Calculated properties

formula  space group  method  modulus of rigidity (G) [GPa]  E-modulus [GPa]  Poisson's ratio ν  ρ [g/cm³]  bulk modulus (K) [GPa]  universal anisotropy index A^U  expt.
HoCr4Al8  I4/mmm  r²SCAN  86.6  201  0.16  4.66  98.1  0.07  -
Ir-Pt-Al compound IrPtAl2  Cmmm, orthorhombic  r²SCAN  104  270  0.30  13.2  228  0.55  -
rubidium zinc hydride Rb2ZnH4  Pnma, orthorhombic  r²SCAN  11.4  27.9  0.23  3.10  17.1  0.07  -
Ba2FeO6Sb  Fm-3m, cubic  r2SCAN+U  93.2  233  0.25  6.82  157  0.32  -
Rh2NbAl  P4/mmm  r²SCAN  114  293  0.29  9.37  228  0.20  -
Sr-Ni-Zn compound Sr2NiZn3  Pmm2, orthorhombic  r²SCAN  17.0  45.1  0.33  5.00  42.3  0.20  -
CaC2-type C2Lu  -  r²SCAN  51.5  137  0.33  8.67  126  14  density 8.728 g/cm³ (X-ray)
yttrium hafnium antimonide YHfSb  P4/nmm, tetragonal  r2SCAN+rVV10  47.7  122  0.28  8.71  93.9  0.89  -